Calculated properties

Al3Ge in P6_3/mmc, No. 194 was studied in r2SCAN, where its net spin moment equals 0.00 μB/atom. Tc2Pt in R-3m, No. 166 was studied in PBE, where its net spin moment equals 0.00 μB/atom. Within r2SCAN+rVV10, orthorhombic BaCu2S2 is found to have a net spin moment of 0.00 μB/atom. Within r2SCAN+rVV10, LiBr·H2O in Pmma, No. 51 is found to have a net spin moment of 0.00 μB/atom. Within r2SCAN, rock-salt indium(II) telluride is found to have a net spin moment of 0.00 μB/atom. K2Li3Sb in P-3m1, No. 164 was studied in r2SCAN, where its net spin moment equals 0.07 μB/atom. Within r2SCAN, Zr3Nb6Ge2C7 in P-3m1, No. 164 is found to have a net spin moment of 0.00 μB/atom. Na2LiHSe2 in R3m, No. 160 was studied in PBE, where its net spin moment equals 0.00 μB/atom.